kesterite-type Cu₂ZnSiTe₄ by the study of doping limits (r2SCAN+rVV10, against HSE06's band edges) -> p-type doping limit above the valence-band top -0.11 eV, n-type doping limit below the conduction-band bottom 0.85 eV
Sb2Se2S [Pnma] by the study of doping limits (r2SCAN+rVV10, against HSE06's band edges) -> p-type doping limit above the valence-band top 0.19 eV, n-type doping limit below the conduction-band bottom 0.346 eV
rhombohedral KNbO₃ [R3m] by the study of doping limits (r2SCAN, against HSE06's band edges) -> p-type doping limit above the valence-band top 1.15 eV, n-type doping limit below the conduction-band bottom -0.94 eV
ZnIn2GeN4 [Pc] by the study of doping limits (r2SCAN+rVV10, against HSE06's band edges) -> p-type doping limit above the valence-band top 1.20 eV, n-type doping limit below the conduction-band bottom -1.19 eV
spinel ZnGa₂O₄ [Fd3̄m] by the study of doping limits (r2SCAN, against HSE06's band edges) -> p-type doping limit above the valence-band top 2.05 eV, n-type doping limit below the conduction-band bottom -0.41 eV
K₂SrSnTe₄ [P2₁2₁2] by the study of doping limits (r2SCAN+rVV10, against HSE06's band edges) -> p-type doping limit above the valence-band top 0.34 eV, n-type doping limit below the conduction-band bottom 0.65 eV
Hg₂BeTe₃ [Cc] by the study of doping limits (r2SCAN+rVV10, against HSE06's band edges) -> p-type doping limit above the valence-band top -0.44 eV, n-type doping limit below the conduction-band bottom 0.33 eV
CdGaPS [Pca2₁] by the study of doping limits (r2SCAN, against HSE06's band edges) -> p-type doping limit above the valence-band top 0.48 eV, n-type doping limit below the conduction-band bottom -0.06 eV, higher doping limit 0.48 eV
GaSiSe₃ [R3̄] by the study of doping limits (r2SCAN+rVV10, against HSE06's band edges) -> p-type doping limit above the valence-band top 0.63 eV, n-type doping limit below the conduction-band bottom -0.093 eV
Cu₂MgIn₂S₅ [I4̄2d] by the study of doping limits (r2SCAN+rVV10, against HSE06's band edges) -> p-type doping limit above the valence-band top 0.41 eV, n-type doping limit below the conduction-band bottom 0.36 eV
ordered Cd₀.₇₅Zn₀.₂₅S [Pmn2₁] by the study of doping limits (r2SCAN, against HSE06's band edges) -> p-type doping limit above the valence-band top -0.13 eV, n-type doping limit below the conduction-band bottom -0.64 eV, higher doping limit -0.13 eV
AgGaTe₂ [P4̄m2] by the study of doping limits (r2SCAN+rVV10, against HSE06's band edges) -> p-type doping limit above the valence-band top -0.31 eV, n-type doping limit below the conduction-band bottom 0.12 eV, higher doping limit 0.12 eV
3R-CuInO₂ by the study of doping limits (r2SCAN, against HSE06's band edges) -> p-type doping limit above the valence-band top -0.41 eV
NaTaSiO5 [C2/c] by the study of doping limits (r2SCAN, against HSE06's band edges) -> p-type doping limit above the valence-band top 1.60 eV
Cu₂CdSnTe₂Se₂ [C2] by the study of doping limits (r2SCAN+rVV10, against HSE06's band edges) -> p-type doping limit above the valence-band top 0.01 eV, n-type doping limit below the conduction-band bottom 0.20 eV
LaVN₃ [P1] by the study of doping limits (r2SCAN, against HSE06's band edges) -> p-type doping limit above the valence-band top 1.10 eV
ScInTe₃ [R3m] by the study of doping limits (r2SCAN+rVV10, against HSE06's band edges) -> p-type doping limit above the valence-band top -0.25 eV
Zr₃WN₆ [R3] by the study of doping limits (r2SCAN, against HSE06's band edges) -> p-type doping limit above the valence-band top 1.48 eV, n-type doping limit below the conduction-band bottom 1.02 eV, higher doping limit 1.48 eV
Zn₂ScSbO₆ [R3] by the study of doping limits (r2SCAN, against HSE06's band edges) -> p-type doping limit above the valence-band top 2.04 eV, n-type doping limit below the conduction-band bottom 1.12 eV
natrotantite (Na₂Ta₄O₁₁) by the study of doping limits (r2SCAN, against HSE06's band edges) -> p-type doping limit above the valence-band top 1.65 eV, n-type doping limit below the conduction-band bottom 0.43 eV
β-NaFeO2-type ZnGeN₂ by the study of doping limits (r2SCAN+rVV10, against HSE06's band edges) -> p-type doping limit above the valence-band top 1.24 eV, n-type doping limit below the conduction-band bottom 0.00 eV
ZnBeTe₂ [I4̄2d] by the study of doping limits (r2SCAN+rVV10, against HSE06's band edges) -> p-type doping limit above the valence-band top -0.74 eV, n-type doping limit below the conduction-band bottom 0.91 eV
Ca3NCl3 [I4132] by the study of doping limits (r2SCAN, against HSE06's band edges) -> p-type doping limit above the valence-band top 1.59 eV, n-type doping limit below the conduction-band bottom -0.29 eV
AgMg2InSe4 [Pmn21] by the study of doping limits (r2SCAN, against HSE06's band edges) -> p-type doping limit above the valence-band top 0.76 eV, n-type doping limit below the conduction-band bottom 0.241 eV